crystal; system; method; remark; energy required to form a Ge vacancy [eV]; germanium self-interstitial formation energy [eV]
Ge self-diffusion in bulk diamond-cubic Ge; charge state q = 0; DFT (PBEsol); not checked against measurements; 2.36; 2.99